First-principles data

GGA-PBEsol run on Mo2Ti3, film with its surfaces parallel to the (0001) planes, approximately 9 Å thick, {111} in cubic notation finished: electronic DOS in a window of about ±0.2 eV centered on the Fermi energy = 1.295 states/eV per atom
GGA-PBEsol run on H2INa3, film with its surfaces parallel to the (100) planes, around 9 Å in thickness, indices relative to the ordered structure's axes finished: E_vac − E_CBM = 1.15 eV
N12-SX run on Ga4Al2N5P (space group R3), C substituting for N (site 3 of 3), 1 in 10 (remark: doubtful) finished: calculated widest gap in the density of states around E_F = 2.500 eV, M_tot per cell = 0.000 μB, maximum atom-resolved spin moment = 0.000 μB
r²SCAN run on Li2CeN2 (space group P-3m1), (10-11) surface, 5.4 Å film finished: E_vac − E_CBM = 1.85 eV
GGA-PBEsol run on MoV (space group Pmmn), (100)-oriented surface, slab thickness = 9.2 Å finished: E_vac − E_F = 4.21 eV
r²SCAN run on Al4Co2CuRu (space group C2/m), Mn substitutional on Co, on 1 of 8 sublattice sites finished: substitution energy E_sub = 1.07 eV
mTASK run on GaHf2Zn2 (space group Cmmm), (110)-oriented surface, slab thickness = 12.0 Å finished: E_vac − E_F = 3.29 eV
DFT-LDA run on AlMn (space group Pm-3m) finished: electronic DOS in a window of about ±0.4 eV centered on the Fermi energy = 0.987 states/eV per atom, spin polarization near the Fermi level = -76.17 %, maximum atom-resolved spin moment = 1.692 μB; vs expt.: AlMn (τ, P4/mmm): ordered moment 1.94 μB (for Mn)